Simulation summary

| crystal | system | theory | remark | result |
|---|---|---|---|---|
| ZB GaN containing 12.5% magnesium and 12.5% titanium (cation basis) | fully relaxed, single Ga36Mg6Ti6N48 SQS | HSE06 on r2SCAN+rVV10 geometries | not checked against measurements | VBM relative to wurtzite, aligned at the anions -0.24 eV; ΔCBM vs. wurtzite, anion alignment 0.25 eV |
| InP (F-43m) at a substitutional Si doping level of 6.1×10²⁰ cm⁻³ (In-site dopant fraction x = 3.12%) | periodic dopant array, charge state q = 0, cell fixed to the undoped r2SCAN+rVV10 lattice, no SOC | TASK on r2SCAN geometries | not checked against measurements; the band is ill-defined at some k-points; the Fermi level is uncertain; the sampled k-points may miss some valleys | εF − εc 0.767 eV |
| the reaction MoOI* → MoI* + O* on Mo(321) | - | optB88-vdW//rev-vdW-DF2 | this method puts whole depositions too far uphill | reaction energy E_rxn, non-interacting separate adsorbates 0.06 eV |
| reaction Al(CH3)3* → Al(CH3)2* + CH3* on Al/Sc-terminated Al3Sc(111) precovered with 8.6 Cl per nm² | 1.16 nm² surface supercell | r2SCAN+rVV10//rev-vdW-DF2 | the same calculation in rev-vdW-DF2 missed its lab check on clean surfaces' barriers | activation energy (Ea) relative to the adsorbed reactant state 1.09 eV; transition-state energy referenced to the vapor-phase reactant 0.49 eV |